Calculated properties

Task: estimate the transition-state theory on rev-vdW-DF2//r2SCAN+rVV10 result for the reaction C4H11O3Si* + H* → Si(nBu)(OH)3 at a full inhibitor layer of butyltrihydroxysilane (bound by Si(nBu)(OH)3 + OH* → SiC4H11O3* + H2O; 4.2 per nm²) on a-HfO2 with a surface OH coverage of 6.7 per nm² (slab cell with a surface area of 1.19 nm²) (remark: r2SCAN+rVV10 missed its lab check on layers' densities and losses; one patch of a glass that a learned potential made; the loss may only thin the layer; the reference surface relaxed to a lower form).
Answer: log10(net TOF / s⁻¹) at 150 °C, without competing reactions -2.9, log10(net TOF / s⁻¹) at 250 °C, without competing reactions 1.8, log10(net TOF / s⁻¹) at 350 °C, without competing reactions 4.9 and log10(net TOF / s⁻¹) at 450 °C, without competing reactions 7.1

Task: estimate the transition-state theory on rev-vdW-DF2//r2SCAN+rVV10 result for the reaction RuO4 → RuO3* + O* at a full inhibitor layer of 3-hexyne (bound by hexyne → C6H9* + ½ H2; 2.8 per nm²), less one molecule per cell, on bare TiN(100) (1.78 nm² cell, gas at 10 Pa) (remark: not checked against measurements; from a constrained structure, not a true saddle; its electronic state is in doubt; no saddle was found; other bonds change too; with estimated vibrations).
Answer: log10(net TOF / s⁻¹) at 150 °C, without competing reactions 4.3, log10(net TOF / s⁻¹) at 250 °C, without competing reactions 4.3 and log10(net TOF / s⁻¹) at 350 °C, without competing reactions 4.2

Task: estimate the transition-state theory on ωB97M-V//r2SCAN+rVV10 result for the reaction O-H* + Ru(EtCp)(dmpd) → O-Ru(EtCp)* + Hdmpd (Ru(EtCp)(dmpd) = (2,4-dimethylpentadienyl)(ethylcyclopentadienyl)ruthenium) at a full inhibitor layer of butylphosphonic acid (bound by BuPO3H2 + OH* → PC4H10O3* + H2O; 0.7 per nm²) on methyl-functionalized amorphous SiO2 (model of SiOCH) with 2.8 Si-CH3/nm² and 1.4 OH/nm² (in-plane cell area 1.45 nm², pressure of the gas 10 Pa) (remark: not checked against measurements; from a constrained structure, not a true saddle; one patch of a glass that a learned potential made; the slab may have a lower form; the top may be a constrained point on the way into the layer; with estimated vibrations).
Answer: log10(net TOF / s⁻¹) at 150 °C, without competing reactions -16.5, log10(net TOF / s⁻¹) at 250 °C, without competing reactions -13.6 and log10(net TOF / s⁻¹) at 350 °C, without competing reactions -11.6

Task: estimate the transition-state theory on rev-vdW-DF2//r2SCAN+rVV10 result for the reaction [C6H17N2Si]* + HfCpCl3 → Cl* + [C6H17N2Si]Hf(C5H5)Cl2* (HfCpCl3 = trichloro(cyclopentadienyl)hafnium) at a full inhibitor layer of bis(dimethylamino)dimethylsilane (bound by SiMe2(NMe2)2 → SiC6H17N2* + ½ H2; 1.9 per nm²) on bare Ru(0001) (1.57 nm² cell, gas at 10 Pa) (remark: not checked against measurements; from a constrained structure, not a true saddle; the product can fall back, so it assumes a further step that takes 1 s; with estimated vibrations).
Answer: log10(net TOF / s⁻¹) at 150 °C, without competing reactions -12.7